Computed values

[DFT-PBE] GaAlY2O6 (R-3, rhombohedral): mean atomic volume = 11 Å³/atom
[DFT-PBEsol] Sn2CdMgO6 (R3, rhombohedral), Cu_Mg, 1 out of 4: net spin magnetisation per cell = 1 Bohr magnetons, maximum local spin moment = 0.588 Bohr magnetons
[SevenNet-l3i5+D3(BJ) (machine-learned potential)] TiO2-II (Pbcn, orthorhombic), H_i (q = 0), O-rich case, periodic cell with 24 atoms: E_form = 0.4 eV
[PET-OMat-S+D3(BJ) (machine-learned potential)] In4Al3GaS2Se6 (P3m1): compression modulus = 33 GPa
[DFT-r2SCAN] CdGeAs2, film, in (110) orientation,, film thickness ~8 Å, plane indexed on the ordered lattice, N replacing the outermost As atoms: CBM depth below vacuum = 4.3 eV
[DFT (LDA)] wurtzite SnC (P63mc), (11-20) surface, 5.3 Å film, hydrogen-capped: CBM depth below vacuum = 2.3 eV
[DFT-PBEsol] HfO2 (Pbca, orthorhombic): computed band-gap energy = 3.9 eV [experiment: HfO2 (phase not stated): band gap = 5.6 eV (approximate, gate dielectric)]
[DFT-PBE] Sb4SeTe5, nanosheet: CBM depth below vacuum = 4.4 eV
[DFT-PBEsol] TiGeSi (F222, orthorhombic), (110)-oriented surface, film 6.3 angstroms in thickness: mean nearest-neighbour distance = 2.454 Å, slab thickness between the outermost nuclei = 5.926 Å, shortest interatomic distance d_min = 2.404 Å
[DFT-PBE] Ga2SeS, V_Se (q = 0) in a sheet, 36-atom supercell, elemental reference states: E_form = 2.4 eV
[DFT-PBEsol] ZnSr2N2 (I4/mmm, tetragonal): electron effective mass = 0.33 m_e
[r2SCAN+D4] beta-GaSe (P63/mmc), sheet, 1 layer (remark: doubtful: it includes the strain energy of another functional's geometry): ΔE_f = -0.6 eV/atom
[DFT-PBEsol] NiFe3B2 (Fmm2, orthorhombic), (110)-oriented surface, film 3.6 angstroms in thickness: mean nearest-neighbour distance = 1.970 Å, slab thickness between the outermost nuclei = 2.448 Å, shortest interatomic distance d_min = 1.830 Å
[DFT-PBE] ZnPtZr2 (P4mm, tetragonal), (110)-oriented surface, film 4.7 angstroms in thickness (remark: doubtful: it includes the strain energy of another functional's geometry): γ_surf = 1.3 J m-2
[rSCAN] TiSiO4 (P21, monoclinic), (001)-oriented surface, film 4.8 angstroms in thickness: computed lowest direct band-gap energy E_dir = 1.236 eV
[DFT-r2SCAN] L11 CuPt (R-3m, rhombohedral), Ag_Pt, 6.25% Ag substitution: DOS near E_F (about ±0.4 eV) = 0.456 states/eV per atom